Computed values

1. VCs<sub>2</sub>OF<sub>5</sub> (I4mm), gap: HSE06, wavelength: 247, thickness: 500: r²SCAN with independent particles and HSE06's gap, at 247 nm refractive index at 247 nm 1.81, birefringence at 247 nm 0.278